Computed values

SrPd$_{4}$SnAs$_{2}$ (No. 123) | r2SCAN meta-GGA | reflectance (λ = 450 nm): 39 % | reflectance (λ = 550 nm): 50 % | reflectance (λ = 633 nm): 59 % | reflectance (λ = 650 nm): 58 %
NiGeAs (No. 31) | r2SCAN meta-GGA | reflectance (λ = 450 nm): 57 % | reflectance (λ = 550 nm): 55 % | reflectance (λ = 633 nm): 56 % | reflectance (λ = 650 nm): 56 %
Hf$_{4}$PdGa$_{3}$ (No. 25) | r2SCAN meta-GGA | reflectance (λ = 450 nm): 41 % | reflectance (λ = 550 nm): 47 % | reflectance (λ = 633 nm): 53 % | reflectance (λ = 650 nm): 52 %
BaMg4Ge3 (P4/mmm) | r2SCAN meta-GGA | reflectance (λ = 450 nm): 55 % | reflectance (λ = 550 nm): 50 % | reflectance (λ = 633 nm): 47 % | reflectance (λ = 650 nm): 47 %
Sc5Pt4In (P4/mmm) | r2SCAN meta-GGA | reflectance (λ = 450 nm): 28 % | reflectance (λ = 550 nm): 46 % | reflectance (λ = 633 nm): 53 % | reflectance (λ = 650 nm): 55 %
Ta$_{6}$PtAl (No. 200) | r2SCAN meta-GGA | reflectance (λ = 450 nm): 58 % | reflectance (λ = 550 nm): 64 % | reflectance (λ = 633 nm): 63 % | reflectance (λ = 650 nm): 64 %
YMg3Pd4 (P4/mmm) | r2SCAN meta-GGA | reflectance (λ = 450 nm): 52 % | reflectance (λ = 550 nm): 56 % | reflectance (λ = 633 nm): 66 % | reflectance (λ = 650 nm): 68 %
Zn12In (I4/mmm) | r2SCAN meta-GGA | reflectance (λ = 450 nm): 86 % | reflectance (λ = 550 nm): 87 % | reflectance (λ = 633 nm): 88 % | reflectance (λ = 650 nm): 88 %
ZrNb$_{2}$C$_{2}$ (No. 71) | r2SCAN meta-GGA | reflectance (λ = 450 nm): 47 % | reflectance (λ = 550 nm): 47 % | reflectance (λ = 633 nm): 48 % | reflectance (λ = 650 nm): 48 %
Sr2CuAu3Ga4 (P-4m2) | r2SCAN meta-GGA | reflectance (λ = 450 nm): 65 % | reflectance (λ = 550 nm): 68 % | reflectance (λ = 633 nm): 69 % | reflectance (λ = 650 nm): 69 %
Sr$_{2}$MgCu$_{4}$Sn$_{3}$ (No. 115) | r2SCAN meta-GGA | reflectance (λ = 450 nm): 46 % | reflectance (λ = 550 nm): 52 % | reflectance (λ = 633 nm): 57 % | reflectance (λ = 650 nm): 58 %
La$_{2}$RhGa$_{10}$ (No. 139) | r2SCAN meta-GGA | reflectance (λ = 450 nm): 58 % | reflectance (λ = 550 nm): 61 % | reflectance (λ = 633 nm): 62 % | reflectance (λ = 650 nm): 62 %
Co$_{5}$Zn (No. 189) | r2SCAN meta-GGA | reflectance (λ = 450 nm): 62 % | reflectance (λ = 550 nm): 67 % | reflectance (λ = 633 nm): 69 % | reflectance (λ = 650 nm): 69 %
ordered LaGe$_{1.5}$Si$_{0.5}$ (No. 44) | r2SCAN meta-GGA | reflectance (λ = 450 nm): 50 % | reflectance (λ = 550 nm): 55 % | reflectance (λ = 633 nm): 59 % | reflectance (λ = 650 nm): 59 %
Pd8Pt2In (C2/m) | r2SCAN meta-GGA | reflectance (λ = 450 nm): 64 % | reflectance (λ = 550 nm): 68 % | reflectance (λ = 633 nm): 72 % | reflectance (λ = 650 nm): 72 %
Pd$_{8}$Ge$_{2}$Sb (No. 12) | r2SCAN meta-GGA | reflectance (λ = 450 nm): 48 % | reflectance (λ = 550 nm): 55 % | reflectance (λ = 633 nm): 56 % | reflectance (λ = 650 nm): 57 %
Mn$_{2}$FeSi (No. 139) | r2SCAN meta-GGA | reflectance (λ = 450 nm): 52 % | reflectance (λ = 550 nm): 51 % | reflectance (λ = 633 nm): 51 % | reflectance (λ = 650 nm): 50 %
Ti2ZnSn (I4/mmm) | r2SCAN meta-GGA | reflectance (λ = 450 nm): 45 % | reflectance (λ = 550 nm): 48 % | reflectance (λ = 633 nm): 50 % | reflectance (λ = 650 nm): 50 %
La$_{3}$S$_{5}$ (No. 193) | r2SCAN meta-GGA | reflectance (λ = 450 nm): 25 % | reflectance (λ = 550 nm): 21 % | reflectance (λ = 633 nm): 17 % | reflectance (λ = 650 nm): 17 %
Pd$_{3}$Pt$_{4}$Zn$_{2}$ (No. 12) | r2SCAN meta-GGA | reflectance (λ = 450 nm): 58 % | reflectance (λ = 550 nm): 65 % | reflectance (λ = 633 nm): 70 % | reflectance (λ = 650 nm): 70 %
TaVRu$_{2}$ (No. 123) | r2SCAN meta-GGA | reflectance (λ = 450 nm): 62 % | reflectance (λ = 550 nm): 59 % | reflectance (λ = 633 nm): 58 % | reflectance (λ = 650 nm): 59 %
MnRh4Ir (Cmmm) | r2SCAN meta-GGA | reflectance (λ = 450 nm): 71 % | reflectance (λ = 550 nm): 73 % | reflectance (λ = 633 nm): 74 % | reflectance (λ = 650 nm): 74 %
SrCa$_{2}$Pd$_{2}$ (No. 127) | r2SCAN meta-GGA | reflectance (λ = 450 nm): 45 % | reflectance (λ = 550 nm): 50 % | reflectance (λ = 633 nm): 58 % | reflectance (λ = 650 nm): 60 %
VMo$_{2}$Cr (No. 216) | r2SCAN meta-GGA | reflectance (λ = 450 nm): 59 % | reflectance (λ = 550 nm): 59 % | reflectance (λ = 633 nm): 63 % | reflectance (λ = 650 nm): 64 %